Simulation summary

When AlGa$_{6}$La in P4/mmm is calculated with r2SCAN, the enthalpy of formation is -0.35 eV/atom.
We ran LDA on GeBi$_{2}$Sb$_{2}$S$_{7}$ in P-3m1 and found that its atomic volume is 22.7 Å³ per atom.
When Ta6ZrRu in I4/mmm is calculated with r2SCAN, the atomic volume is 17.7 Å³ per atom.
We ran HSE06 on GaAl$_{7}$P$_{2}$As$_{6}$ in Pmm2 and found that its calculated E$_{g}$ (direct) is 2.074 eV.
We ran PBEsol on neptunium monoantimonide (NpSb) in P4/mmm and found that its DOS within ~0.2 eV of E$_{F}$ is 3.104 states/eV per atom, its avg. Fermi velocity v$_{F}$ is 1.247 10⁵ m/s, its spin polarization near E$_{F}$ is 82.73 %, its Hill-averaged shear modulus G$_{H}$ is 35.53 GPa, its Young's modulus (Voigt–Reuss–Hill average) is 93.28 GPa and its C$_{11}$ is 118.1 GPa.
When GePb2C2Sn in I-4m2 is calculated with r2SCAN, the crystallographic density D$_{x}$ is 7.923 g/cc, the ⟨d$_{NN}$⟩ is 2.359 Å, the a-axis length is 3.688 Å, the c lattice constant is 19.41 Å and the avg. NN distance at the Pb site (2 neighbors) is 2.315 Å.
When In$_{3}$Au$_{3}$Pd$_{2}$ in P-62m is calculated with MACE-MPA-0 (machine-learned potential), the lowest optical phonon frequency at Γ (imaginary shown as negative) is 28.18 cm-1.
When La3Ru2Ge3 in C2/m is calculated with HSE03, the DOS within ~0.2 eV of E$_{F}$ is 0.423 states/eV per atom.
When ZrHf$_{3}$O$_{8}$ in P-42m is calculated with SCAN+rVV10, the atomic volume is 10.9 Å³ per atom.
We ran AM05 on AuNi$_{2}$ in P-3m1 and found that its net spin moment is 0.42 Bohr magnetons per atom.
We ran vdW-DF2 on Sn$_{3}$Hf$_{2}$Se$_{10}$ in C2/m (under biaxial strain of -1.5% in the (001) plane) and found that its DOS within ~0.4 eV of E$_{F}$ is 0.261 states/eV per atom.
When W$_{3}$Ta in Immm (under biaxial strain of +3% in the (100) plane) is calculated with PET-OMAD-S (machine-learned potential), the atomic volume is 16.7 Å³ per atom.
We ran PET-MAD-S 1.6 (machine-learned potential) on Pb$_{5}$InAg in P4/mmm and found that its atomic volume is 30.3 Å³ per atom.
We ran DSH on monoclinic zinc tungsten oxide (under 10 GPa) and found that its calculated E$_{g}$ (direct) is 5.270 eV.
We ran TM on ZnSn$_{5}$Mg$_{2}$O$_{8}$ in P4mm (remark: doubtful: it includes the strain energy of another functional's geometry) and found that its enthalpy of formation is -1.59 eV/atom.
When elemental sulfur (S) in P3$_{2}$21 (under biaxial strain of +4.5% in the (11-20) plane) is calculated with rev-vdW-DF2 (remark: doubtful: it relaxed to a cell whose proportions differ from the given one's by over 8%), the hole eff. mass (directional harmonic avg.) is 1.340 mₑ, the strain-induced change in total energy is 20.50 meV atom⁻¹ and the average in-plane stress (tensile positive) is 2.911 GPa.
When potassium trichloride (KCl$_{3}$) in R-3m is calculated with PET-OMAD-S (machine-learned potential), the C$_{11}$ is 13.13 GPa, the C$_{12}$ is 10.62 GPa, the C$_{13}$ is 9.88 GPa, the C$_{33}$ is 20.60 GPa and the C$_{44}$ is -1.05 GPa.
When NiNb$_{7}$ in R-3m (with the lattice vectors of Nb$_{7}$Pt) is calculated with HSE06, the calculated VBM–CBM gap is 0.00 eV.
When W$_{2}$SrBa$_{3}$O$_{6}$F$_{8}$ in P1 is calculated with PET-OMat-S (machine-learned potential), the bulk modulus B$_{0}$ is 54 GPa.
When AlAgSTe in C2 (I212121 ordering) is calculated with HSE06@PBE, the calculated VBM–CBM gap is 1.90 eV.
We ran HSE06 on GaAl4P4As in R3m (on the lattice of GaAl4P4Sb) and found that its calculated VBM–CBM gap is 2.20 eV.
We ran PBEsol on TaPt2Al5 in I4/mmm (on the lattice of TaNi2Al5) and found that its C$_{33}$ is 316.6 GPa, its C$_{44}$ is 139.7 GPa, its VRH Poisson's ratio is 0.326, its longitudinal wave velocity of the polycrystalline aggregate is 5.806 km s⁻¹, its polycrystalline transverse sound velocity is 2.950 km s⁻¹ and its Debye temperature from elastic constants is 411.4 K.
We ran PBEsol on InNbTiC in P-3m1 and found that its lowest optical phonon frequency at Γ (imaginary shown as negative) is 67.52 cm-1.
When Nb2TaSiGe5 in C2 (+2.4% biaxial strain in the (001) plane) is calculated with r2SCAN, the a-axis length is 5.065 Å, the length of lattice vector b is 8.770 Å, the c lattice constant is 6.681 Å, the crystallographic density D$_{x}$ is 8.483 g/cc, the ⟨d$_{NN}$⟩ is 2.636 Å and the smallest first-neighbour distance of niobium is 2.642 Å.